formula & symmetry & case & method & remark & result \\
\hline
rubidium titanium fluoride (Rb2TiF5) & Immm & (010) surface plane, 9.5 Å thick & DFT (PBEsol) & - & surface energy per unit area 0.4 J/m^2 \\
LaZnSi & P63/mmc & neutral La vacancy, 24-atom cell & r2SCAN+SOC & - & DOS within ~0.4 eV of E_F 0.495 states/eV per atom \\
HfCu2 intermetallic & P6/mmm & - & r2SCAN+SOC & doubtful: it includes the strain energy of another functional's geometry & ΔH_f -0.1 eV atom⁻¹ \\
FeCoPtNi intermetallic & I-4m2 & (100) surface plane, 5.5 Å thick & HISS & - & work function φ 4.5 eV \\